First-principles data

r2SCAN gives NiO (Fm-3m, cubic) (remark: not the ground state) a largest spin moment on one atom of 1.700 μB. Experimentally, NiO (Fm-3m) has an ordered moment of 1.8 μB (rock salt, for Ni, approximate). r2SCAN+rVV10 predicts that MoVSe4 (P-6m2) has a largest spin moment on one atom of 1.095 μB. PBEsol+D3(BJ)+U gives hexagonal Gd2O3 (shear strain of +3.38% between the [1-100] and [0001] directions) a largest spin moment on one atom of 6.848 μB. HLE17 predicts that Cu2NiSiO4 (P2/m, monoclinic) (uniaxial [001] strain of +0.8%) has a largest spin moment on one atom of 1.548 μB.